## CaSc2S4 (Pnma)
r2SCAN results
bulk-to-shear modulus ratio: 1.88
longitudinal wave speed cL: 6.67 km s⁻¹
transverse elastic wave velocity vt: 3.72 km s⁻¹
Debye-averaged speed of sound: 4.15 km s⁻¹
ΘD: 449 K
κL,min: 1.0 W m-1 K-1

## Pd2Te (Pnma)
r2SCAN results
remark: metallic, and in good metals electrons carry most of the heat
bulk-to-shear modulus ratio: 6.38
longitudinal wave speed cL: 3.68 km s⁻¹
transverse elastic wave velocity vt: 1.32 km s⁻¹
Debye-averaged speed of sound: 1.50 km s⁻¹
ΘD: 168 K
κL,min: 0.49 W m-1 K-1